Computed values

## cubic gallium phosphide, Ag interstitial defect, under the most favourable growth conditions for the dopant, Δμ_Ag = 0 eV relative to the elemental phase
r²SCAN with HSE06 band edges results
remark: a lower state may be missing; not checked against measurements
formation energy with Fermi level at valence band top (charge +1): 1.66 eV
formation energy with Fermi level at valence band top (charge 0): 3.84 eV
formation energy with Fermi level at valence band top (charge -1): 5.29 eV
formation energy with Fermi level in mid gap: 2.79 eV

## rhombohedral bismuth telluride, Li on the Bi site, dopant-favourable growth limit, (Δμ_Li, Δμ_Bi) = (-1.77, -0.67) eV with respect to the elements
r²SCAN+rVV10 with HSE06 band edges + a hydrogenic model with r²SCAN's band mass results
remark: not checked against measurements
formation energy with Fermi level at valence band top (charge 0): 1.18 eV
formation energy with Fermi level at valence band top (charge -1): 1.18 eV

## zinc blende cadmium telluride (space group F-43m), Ge on the Te site, dopant-favourable growth limit, (Δμ_Ge, Δμ_Te) = (0, -1.03) eV with respect to the elements
r²SCAN+rVV10 with HSE06 band edges + a polaron self-interaction correction results
remark: not checked against measurements
formation energy with Fermi level at valence band top (charge -1): 2.91 eV
formation energy with Fermi level in mid gap: 2.12 eV

## Dy2O3 (space group Ia-3), Fe on Dy's site, on the 8a site with 6 O neighbours at a mean 2.28 Å, with chemical potentials relative to the elements of 0 eV for Fe and 0 eV for Dy
r²SCAN with HSE06 band edges results
remark: the defect may not keep this charge in a larger cell; the guest's 4f shell is frozen; not checked against measurements
formation energy with Fermi level at valence band top (charge -3): 21.20 eV

## 1T-hafnium disulfide, Ru interstitial defect, under the most favourable growth conditions for the dopant, Δμ_Ru = 0 eV relative to the elemental phase
r²SCAN+rVV10 with HSE06 band edges results
remark: a lower state may be missing; not converged with the cell's size; not checked against measurements
formation energy with Fermi level at valence band top (charge +4): -1.55 eV
formation energy with Fermi level at valence band top (charge +3): -1.58 eV

## alpha-arsenic telluride, Pd on the As site, 4i site, CN = 6 (Te), d<sub>avg</sub> = 2.87 Å, optimal growth limit for incorporation, with μ_Pd − μ_Pd(elemental) = -1.05 eV and μ_As − μ_As(elemental) = -0.02 eV
r²SCAN+rVV10 with HSE06 band edges results
remark: not checked against measurements
formation energy with Fermi level at valence band top (charge +1): 0.13 eV
formation energy with Fermi level at valence band top (charge 0): 0.65 eV
formation energy with Fermi level at valence band top (charge -3): 3.32 eV
formation energy with Fermi level in mid gap: 0.51 eV

## ordered In<sub>0.5</sub>Al<sub>0.5</sub>P (space group P-4m2), H on the P site, dopant-favourable growth limit, (Δμ_H, Δμ_P) = (-0.71, -0.76) eV with respect to the elements
r²SCAN with HSE06 band edges results
remark: an unsure finite-size correction; not checked against measurements
formation energy with Fermi level at valence band top (charge -3): 9.47 eV

## ordered Sc<sub>0.125</sub>Al<sub>0.875</sub>N (space group Cm), Mn on the Al site, ordered alloy, substitution at a 2a site surrounded by 4 nitrogen atoms on average 1.91 Å away, grown to best favour this substitution, with manganese and aluminum chemical potentials of -0.43 and -2.23 eV referenced to the pure elements
r²SCAN with HSE06 band edges results
remark: the host itself is unstable; the chemical potentials are unsure; not checked against measurements
formation energy with Fermi level at valence band top (charge +2): -1.92 eV
formation energy with Fermi level at valence band top (charge +1): -0.73 eV
formation energy with Fermi level at valence band top (charge 0): 1.21 eV
formation energy with Fermi level at valence band top (charge -1): 3.71 eV
formation energy with Fermi level at valence band top (charge -2): 9.28 eV
formation energy with Fermi level in mid gap: 1.03 eV

## trigonal lithium niobate, Pb on the Nb site, dopant-favourable growth limit, (Δμ_Pb, Δμ_Nb) = (-1.56, -7.72) eV with respect to the elements
r²SCAN with HSE06 band edges results
remark: not checked against measurements
formation energy with Fermi level at valence band top (charge +1): 1.74 eV
formation energy with Fermi level at valence band top (charge -1): 4.26 eV
formation energy with Fermi level at valence band top (charge -2): 8.04 eV
formation energy with Fermi level at valence band top (charge -3): 11.40 eV
formation energy with Fermi level in mid gap: 1.75 eV

## ZnInGaO4 (space group R3m), interstitial Co, in the growth that favours it most, with chemical potentials relative to the elements of 0 eV for Co
r²SCAN with HSE06 band edges results
remark: not converged with the cell's size; a lower state may be missing; an unsure finite-size correction; the guest may have taken a host atom's site; not checked against measurements
formation energy with Fermi level at valence band top (charge +4): -3.48 eV

## MgAl2O4 spinel (space group Fd-3m), interstitial Ru, in the growth that favours it most, with chemical potentials relative to the elements of 0 eV for Ru
r²SCAN with HSE06 band edges results
remark: a lower state may be missing; not checked against measurements
formation energy with Fermi level at valence band top (charge +2): -0.01 eV
formation energy with Fermi level at valence band top (charge +1): 5.10 eV
formation energy with Fermi level at valence band top (charge 0): 10.27 eV
formation energy with Fermi level at valence band top (charge -1): 15.78 eV
formation energy with Fermi level at valence band top (charge -2): 22.41 eV
formation energy with Fermi level in mid gap: 7.18 eV

## ordered GeSe<sub>0.75</sub>S<sub>0.25</sub> (space group P-1), Cd on the Ge site, an ordered alloy, on the 2i site with 1 S + 2 Se neighbours at a mean 2.53 Å, with chemical potentials relative to the elements of 0 eV for Cd and 0 eV for Ge
r²SCAN+rVV10 with HSE06 band edges results
remark: not checked against measurements
formation energy with Fermi level at valence band top (charge 0): -0.44 eV
formation energy with Fermi level in mid gap: -0.44 eV